a-SiO2 (4.1 OH/nm²), band of the antisymmetric C-H stretch of CH3 bonded to C (2 modes per cell) at the reacting site after the step O-H* + Si(nPr)Cl3 → O-Si(nPr)Cl2* + HCl, cell covering 1.5 square nanometres; GGA-PBEsol (remark: one small patch, and a learned potential made the glass; the product may have lower forms); mean length of the stretching bonds: 1.103 Å